(110) surface of CuAl2 (θ) with one Si atom per periodic cell adsorbed on its terminating Al plane, cut with its top layer 1.35 Å above the next (Al) layer, termination variant 1, 163 Å² surface cell
functional: PBEsol + Boltzmann transport
remark: the same calculation in r2SCAN missed its lab check on pure metals
diffuse scattering fraction 1 - p (0 for specular scattering): 0.553
dρ/d(1/t) per surface in the thick-film limit, averaged over transport directions: 6.91 μΩ cm nm
resistivity increase due to surface scattering times film thickness, per surface, for thick films carrying current along [001]: 6.47 μΩ cm nm
resistivity increase due to surface scattering times film thickness, per surface, for thick films carrying current along [1-10]: 7.34 μΩ cm nm
diffuse electron scattering cross section per defect: 28.8 Å²
increase in ρt over the clean surface, normalized to 1 defect per nm²: 3.59 μΩ cm nm

fcc Ir(111) roughened by 0.25 monolayer of its own atoms on random lattice sites, mean of 2 samples, 102 Å² surface cell
functional: PBEsol + SOC + Boltzmann transport
remark: the same calculation in r2SCAN missed its lab check
diffuse scattering fraction 1 - p (0 for specular scattering): 0.817
(ρ_film − ρ0)·t/2 for a thick film with two identical surfaces: 5.09 μΩ cm nm

atomically rough fcc Al(111) (Al adatoms on random lattice sites, θ = 0.25 ML), mean of 2 samples, 111 Å² surface cell
functional: PBEsol + Boltzmann transport
remark: the same calculation in r2SCAN missed its lab check
diffuse scattering fraction 1 - p (0 for specular scattering): 0.764
(ρ_film − ρ0)·t/2 for a thick film with two identical surfaces: 6.82 μΩ cm nm

CsCl-type RuAl(110) roughened by a half-monolayer strip of its own atoms between two straight steps, steps about 12.7 Å apart, 76 Å² surface cell
functional: PBEsol + Boltzmann transport
remark: the same calculation in r2SCAN missed its lab check on pure metals
diffuse scattering fraction 1 - p (0 for specular scattering): 0.645
dρ/d(1/t) per surface in the thick-film limit, averaged over transport directions: 7.01 μΩ cm nm
thick-film resistivity increase times thickness per surface for current along [001], parallel to the steps: 1.45 μΩ cm nm
thickness times the resistivity added by one surface of a thick film, for current crossing the steps along [1-10]: 12.57 μΩ cm nm

Si-terminated fluorite NiSi2(111) with one surface Ni vacancy per cell, cut with its top layer 0.78 Å above the next (Ni) layer, 151 Å² surface cell
functional: PBEsol + Boltzmann transport
remark: the same calculation in r2SCAN missed its lab check on pure metals
diffuse scattering fraction 1 - p (0 for specular scattering): 0.571
(ρ_film − ρ0)·t/2 for a thick film with two identical surfaces: 16.17 μΩ cm nm
diffuse electron scattering cross section per defect: 11.0 Å²
increase in ρt over the clean surface, normalized to 1 defect per nm²: 3.12 μΩ cm nm

D019 Al3Y(0001) under a thin melt-quenched Al2O3 layer, layer of 51 atoms per nm², mean of 2 samples, 137 Å² surface cell
functional: PBEsol + Boltzmann transport
remark: the same calculation in r2SCAN missed its lab check on pure metals; a learned potential made the layer
diffuse scattering fraction 1 - p (0 for specular scattering): 0.816
(ρ_film − ρ0)·t/2 for a thick film with two identical surfaces: 49.75 μΩ cm nm

thin melt-quenched Al2O3 liner on CsCl-type RuAl(110), layer of 50 atoms per nm², mean of 2 samples, 101 Å² surface cell
functional: PBEsol + Boltzmann transport
remark: the same calculation in r2SCAN missed its lab check on pure metals; a learned potential made the layer
diffuse scattering fraction 1 - p (0 for specular scattering): 0.665
dρ/d(1/t) per surface in the thick-film limit, averaged over transport directions: 7.22 μΩ cm nm
resistivity increase due to surface scattering times film thickness, per surface, for thick films carrying current along [001]: 3.69 μΩ cm nm
resistivity increase due to surface scattering times film thickness, per surface, for thick films carrying current along [1-10]: 10.77 μΩ cm nm

OsAl (110) face, CsCl-type, carrying 15.7 deposited oxygen atoms per square nanometre, put down at random and annealed, mean of 2 samples, 102 Å² surface cell
functional: LAK + Boltzmann transport
remark: the same calculation in r2SCAN missed its lab check on pure metals; the bare face reconstructs in this cell
diffuse scattering fraction 1 - p (0 for specular scattering): 0.710
dρ/d(1/t) per surface in the thick-film limit, averaged over transport directions: 7.86 μΩ cm nm
resistivity increase due to surface scattering times film thickness, per surface, for thick films carrying current along [001]: 4.13 μΩ cm nm
resistivity increase due to surface scattering times film thickness, per surface, for thick films carrying current along [1-10]: 11.59 μΩ cm nm

D019 Al3Y(0001) under a thin melt-quenched SiO2 layer, layer of 39 atoms per nm², mean of 2 samples, 137 Å² surface cell
functional: r2SCAN + Boltzmann transport
remark: this method missed its lab check on pure metals; a learned potential made the layer
diffuse scattering fraction 1 - p (0 for specular scattering): 0.743
(ρ_film − ρ0)·t/2 for a thick film with two identical surfaces: 44.55 μΩ cm nm

clean Hf-terminated HfAl(010) surface (CrB-type structure), cut with its top layer 1.00 Å above the next (Al) layer, primitive surface cell
functional: r2SCAN + Boltzmann transport
remark: this method missed its lab check on pure metals
diffuse scattering fraction 1 - p (0 for specular scattering): 0.078
dρ/d(1/t) per surface in the thick-film limit, averaged over transport directions: 1.51 μΩ cm nm
resistivity increase due to surface scattering times film thickness, per surface, for thick films carrying current along [100]: 0.36 μΩ cm nm
resistivity increase due to surface scattering times film thickness, per surface, for thick films carrying current along [001]: 2.65 μΩ cm nm
diffuse fraction (1 − p) for the unrelaxed atomic positions, 0 for mirror-like reflection: 0.060
thickness-normalised excess resistivity Δρ·d for one surface of a thick film, 100% diffuse scattering: 19.24 μΩ cm nm

C54 TiSi2(001) with one adsorbed Si atom per cell, 157 Å² surface cell, with a the shortest axis and c the longest
functional: LAK + Boltzmann transport
remark: the same calculation in r2SCAN missed its lab check on pure metals; the bare face reconstructs in this cell
diffuse scattering fraction 1 - p (0 for specular scattering): 0.459
dρ/d(1/t) per surface in the thick-film limit, averaged over transport directions: 7.51 μΩ cm nm
resistivity increase due to surface scattering times film thickness, per surface, for thick films carrying current along [100]: 7.60 μΩ cm nm
resistivity increase due to surface scattering times film thickness, per surface, for thick films carrying current along [010]: 7.43 μΩ cm nm
diffuse electron scattering cross section per defect: 30.1 Å²
increase in ρt over the clean surface, normalized to 1 defect per nm²: 4.92 μΩ cm nm

thin melt-quenched Si3N4 film on fcc Cu(110), layer of 51 atoms per nm², mean of 2 samples, 108 Å² surface cell
functional: r2SCAN + Boltzmann transport
remark: this method missed its lab check; a learned potential made the layer
diffuse scattering fraction 1 - p (0 for specular scattering): 0.734
dρ/d(1/t) per surface in the thick-film limit, averaged over transport directions: 9.66 μΩ cm nm
resistivity increase due to surface scattering times film thickness, per surface, for thick films carrying current along [1-10]: 9.45 μΩ cm nm
resistivity increase due to surface scattering times film thickness, per surface, for thick films carrying current along [001]: 9.86 μΩ cm nm

Si-terminated fluorite-type CoSi2(111) with one Ti adatom per surface cell, cut with its top layer 0.77 Å above the next (Co) layer, 147 Å² surface cell
functional: LAK + Boltzmann transport
remark: the same calculation in r2SCAN missed its lab check on pure metals
diffuse scattering fraction 1 - p (0 for specular scattering): 0.561
(ρ_film − ρ0)·t/2 for a thick film with two identical surfaces: 10.69 μΩ cm nm
diffuse electron scattering cross section per defect: 38.7 Å²
increase in ρt over the clean surface, normalized to 1 defect per nm²: 7.37 μΩ cm nm

clean, flat face-centered cubic Cu(511) surface, primitive surface cell
functional: LAK + Boltzmann transport
remark: the same calculation in r2SCAN missed its lab check
diffuse scattering fraction 1 - p (0 for specular scattering): 0.512
dρ/d(1/t) per surface in the thick-film limit, averaged over transport directions: 6.14 μΩ cm nm
resistivity increase due to surface scattering times film thickness, per surface, for thick films carrying current along [01-1]: 4.09 μΩ cm nm
resistivity increase due to surface scattering times film thickness, per surface, for thick films carrying current along [2-5-5]: 8.18 μΩ cm nm
diffuse fraction (1 − p) for the unrelaxed atomic positions, 0 for mirror-like reflection: 0.524
thickness-normalised excess resistivity Δρ·d for one surface of a thick film, 100% diffuse scattering: 11.99 μΩ cm nm

D019 Al3Y(0001) with one adsorbed F atom per cell, 137 Å² surface cell
functional: PBEsol + Boltzmann transport
remark: the same calculation in r2SCAN missed its lab check on pure metals; includes a change of the whole surface's reconstruction
diffuse scattering fraction 1 - p (0 for specular scattering): 0.681
(ρ_film − ρ0)·t/2 for a thick film with two identical surfaces: 41.49 μΩ cm nm
diffuse electron scattering cross section per defect: 48.0 Å²
increase in ρt over the clean surface, normalized to 1 defect per nm²: 29.25 μΩ cm nm

L10 TiAl(111) with one adsorbed F atom per cell, 111 Å² surface cell
functional: r2SCAN + Boltzmann transport
remark: this method missed its lab check on pure metals
diffuse scattering fraction 1 - p (0 for specular scattering): 0.847
dρ/d(1/t) per surface in the thick-film limit, averaged over transport directions: 15.46 μΩ cm nm
resistivity increase due to surface scattering times film thickness, per surface, for thick films carrying current along [1-10]: 11.94 μΩ cm nm
resistivity increase due to surface scattering times film thickness, per surface, for thick films carrying current along [11-2]: 18.96 μΩ cm nm
diffuse electron scattering cross section per defect: 2.4 Å²
increase in ρt over the clean surface, normalized to 1 defect per nm²: 0.43 μΩ cm nm

hcp Ru(0001) with one adsorbed S atom per cell, 101 Å² surface cell
functional: LAK + Boltzmann transport
remark: the same calculation in r2SCAN missed its lab check
diffuse scattering fraction 1 - p (0 for specular scattering): 0.379
(ρ_film − ρ0)·t/2 for a thick film with two identical surfaces: 2.72 μΩ cm nm
diffuse electron scattering cross section per defect: 34.8 Å²
increase in ρt over the clean surface, normalized to 1 defect per nm²: 2.50 μΩ cm nm

Mo/Si-terminated A15 Mo3Si(100) with 15.7 O atoms per nm², deposited at random and annealed, mean of 2 samples, 95 Å² surface cell
functional: r2SCAN + Boltzmann transport
remark: this method missed its lab check on pure metals
diffuse scattering fraction 1 - p (0 for specular scattering): 0.765
dρ/d(1/t) per surface in the thick-film limit, averaged over transport directions: 15.27 μΩ cm nm
surface-induced resistivity increment times thickness, Δρs·d, per surface (thick film, transport along the lower-resistivity of two orthogonal surface axes): 14.93 μΩ cm nm
surface-scattering resistivity contribution times thickness, per surface of a thick film, with current along the more resistive of two perpendicular in-plane directions: 15.62 μΩ cm nm

CsCl-type RhAl(110) with an ordered adlayer of one H atom per primitive surface cell, primitive surface cell
functional: PBEsol + Boltzmann transport
remark: the same calculation in r2SCAN missed its lab check on pure metals; the layer's order was imposed; the layer has no moiré or disorder to scatter from
diffuse scattering fraction 1 - p (0 for specular scattering): 0.108
dρ/d(1/t) per surface in the thick-film limit, averaged over transport directions: 2.98 μΩ cm nm
resistivity increase due to surface scattering times film thickness, per surface, for thick films carrying current along [001]: 1.74 μΩ cm nm
resistivity increase due to surface scattering times film thickness, per surface, for thick films carrying current along [1-10]: 4.20 μΩ cm nm

bcc W(110) under a monolayer of hexagonal BN, 114 Å² surface cell
functional: PBEsol + SOC + Boltzmann transport
remark: the same calculation in r2SCAN missed its lab check
diffuse scattering fraction 1 - p (0 for specular scattering): 0.068
dρ/d(1/t) per surface in the thick-film limit, averaged over transport directions: 1.06 μΩ cm nm
resistivity increase due to surface scattering times film thickness, per surface, for thick films carrying current along [001]: 0.55 μΩ cm nm
resistivity increase due to surface scattering times film thickness, per surface, for thick films carrying current along [1-10]: 1.59 μΩ cm nm

bcc Mo(211) roughened by a compact island of about half a monolayer of its own atoms, 146 Å² surface cell
functional: PBEsol + Boltzmann transport
remark: the same calculation in r2SCAN missed its lab check
diffuse scattering fraction 1 - p (0 for specular scattering): 0.777
dρ/d(1/t) per surface in the thick-film limit, averaged over transport directions: 8.66 μΩ cm nm
resistivity increase due to surface scattering times film thickness, per surface, for thick films carrying current along [1-1-1]: 7.59 μΩ cm nm
resistivity increase due to surface scattering times film thickness, per surface, for thick films carrying current along [01-1]: 9.73 μΩ cm nm

fcc Rh(210) with a flat, clean surface, primitive surface cell
functional: PBEsol + Boltzmann transport
remark: the same calculation in r2SCAN missed its lab check
diffuse scattering fraction 1 - p (0 for specular scattering): 0.874
dρ/d(1/t) per surface in the thick-film limit, averaged over transport directions: 5.54 μΩ cm nm
resistivity increase due to surface scattering times film thickness, per surface, for thick films carrying current along [001]: 5.99 μΩ cm nm
resistivity increase due to surface scattering times film thickness, per surface, for thick films carrying current along [1-20]: 5.08 μΩ cm nm
diffuse fraction (1 − p) for the unrelaxed atomic positions, 0 for mirror-like reflection: 0.875
thickness-normalised excess resistivity Δρ·d for one surface of a thick film, 100% diffuse scattering: 6.34 μΩ cm nm

Si-terminated fluorite CoSi2(111) under a monolayer of hexagonal BN, cut with its top layer 0.77 Å above the next (Co) layer, 147 Å² surface cell
functional: PBEsol + Boltzmann transport
remark: the same calculation in r2SCAN missed its lab check on pure metals
diffuse scattering fraction 1 - p (0 for specular scattering): 0.334
(ρ_film − ρ0)·t/2 for a thick film with two identical surfaces: 6.21 μΩ cm nm

fcc Al(111) under a graphene monolayer, 111 Å² surface cell
functional: PBEsol + Boltzmann transport
remark: the same calculation in r2SCAN missed its lab check
diffuse scattering fraction 1 - p (0 for specular scattering): 0.490
(ρ_film − ρ0)·t/2 for a thick film with two identical surfaces: 4.37 μΩ cm nm